Calculated properties

1. W2Mo4NbCrC8 (space group Cm): OFR2 (remark: doubtful: it includes the strain energy of another functional's geometry) heat of formation -0.21 eV atom⁻¹
2. TaSi2 (space group P3_212), substitutional iron on the tantalum site, 1 in 9: HISS N(E) within ~0.4 eV of EF 0.196 states/eV per atom
3. Fe3Pd5 (space group P4/mmm), (110)-oriented surface, 9.6 Å film: GGA-PBEsol surface energy per unit area 2.06 J/m2
4. Sr6AuN (space group C2/m): MS-PBEl N(E) within ~0.4 eV of EF 0.747 states/eV per atom
5. Ga3As2Sb (space group P31m): r²SCAN (remark: doubtful: the gap is so narrow that the bands may be crossed or inverted) calculated band-gap energy 0.10 eV
6. Ti2CuAl3 (space group R-3m), neutral titanium antisite on the copper site, 48-atom cell: HISS N(E) within ~0.4 eV of EF 0.520 states/eV per atom
7. Sc2Zn2Sn (space group P4/mbm): v2-sregTM (remark: doubtful) N(E) within ~0.2 eV of EF 0.489 states/eV per atom
8. Mg3Zn8Ga (space group Cm), neutral interstitial boron, 36-atom cell, from the pure elements: LDA (remark: doubtful: it includes the strain energy of another functional's geometry) E_f 1.48 eV
9. ordered Si1.5Ge0.5C (space group Cm), (010)-oriented surface, 6.2 Å film: GGA-PBEsol surface energy per unit area 1.46 J/m2
10. Ti2PtSiGe (space group Pmc2_1): HSE12s mean atomic volume 15.0 Å^3/atom
11. BaAsF (space group C2/m), (010)-oriented surface, 4.5 Å film: GGA-PBEsol work function Φ 2.84 eV
12. ScGe2 (space group Cmcm), (001)-oriented surface, 7.6 Å film: BEEF-vdW work function Φ 4.33 eV
13. BaCaCdSb2 (space group Cmc2_1), neutral interstitial cadmium, 30-atom cell, from the pure elements: r²SCAN E_f 1.23 eV
14. CuRhGe (space group P-62m), substitutional tin on the germanium site (next to 6 Cu and 3 Rh), 1 in 9: rMS-RPBEl N(E) within ~0.4 eV of EF 0.268 states/eV per atom
15. Pt4TiSi3 (space group Cmm2): HSE (remark: doubtful: the cells may differ in a second way, such as a distortion that only some of them made, so their differences needn't come from the stated change) N(E) within ~0.4 eV of EF 0.203 states/eV per atom
16. Y4InSe3 (space group I4/mmm), (100) surface, 14.5 Å film: LDA calculated band-gap energy 0.00 eV
17. Cs2Ni3Te4 (space group Fmmm): GGA-PBEsol Debye characteristic temperature from elastic data 134.8 K
18. LiF2H (space group P6_3/mmc), neutral interstitial hydrogen, 32-atom cell: r²SCAN+rVV10 net magnetic moment of the simulation cell (spin only) 1 Bohr magnetons, largest local spin magnetic moment μ_spin 0.395 Bohr magnetons
19. Sn2SiGe3 (space group I-4m2), (100)-oriented surface, 8.4 Å film, hydrogen-capped: r²SCAN nucleus-to-nucleus film thickness excluding hydrogen atoms 6.365 Å, smallest separation between two non-hydrogen atoms 2.387 Å
20. Ti4InGeN2 (space group P-6m2), (11-20) surface, 6.0 Å film: r²SCAN work function Φ 3.63 eV
21. Ca2NiCu (space group R3m), (11-20)-oriented surface, 4.0 Å film: MACE-MPA-0 (machine-learned potential) surface energy per unit area 0.68 J/m2
22. MgHfPt2Sb2 (space group I-42d): r²SCAN mean atomic volume 21.1 Å^3/atom
23. LaAuOS (space group P21), N substituting for O (site 2 of 2), 1 in 8: r²SCAN a 5.937 Å, b-axis length 5.935 Å, lattice parameter c 11.24 Å, mean dopant–neighbour distance over the 4 closest atoms 2.359 Å
24. Sc4Al3N7 (space group Cm), neutral scandium vacancy defect (site 1 of 4), 42-atom cell, from the pure elements: SevenNet-0 (machine-learned potential) E_f 6.96 eV
25. Mn2Hf2ZrS8 (space group C2): r²SCAN calculated band-gap energy 0.58 eV
26. BaSrZnP2 (space group Cmc2_1), (100)-oriented surface, 8.5 Å film: r²SCAN E_vac − E_CBM 2.21 eV
27. IrIn3 (space group Pnma), (110)-oriented surface, 13.9 Å film: vdW-DF-C09 N(E) within ~0.2 eV of EF 0.410 states/eV per atom
28. Y2ScZn (space group P4mm), substitutional lutetium on the yttrium site (next to 1 Sc, 8 Y and 4 Zn), 1 in 16: vdW-DF2 (remark: doubtful: it includes the strain energy of another functional's geometry) substitutional energy 0.07 eV
29. Ba3HfFe2O9 (space group P-3m1): r²SCAN calculated HOMO-LUMO gap 0.000 eV
30. NbPt9Zn2 (space group P4/mmm), neutral platinum vacancy defect (site 4 of 4), 24-atom cell, from the pure elements: GGA-PBEsol E_f 1.90 eV
31. NaHgPS4 (space group I-4), (100)-oriented surface, 9.5 Å film: r²SCAN (remark: doubtful: the cells may differ in a second way, such as a distortion that only some of them made, so their differences needn't come from the stated change) E_vac − E_CBM 3.17 eV
32. CaIn2Bi (space group P4/mmm), neutral calcium antisite on the bismuth site, 32-atom cell, from the pure elements: r²SCAN+D3(BJ) E_f 0.16 eV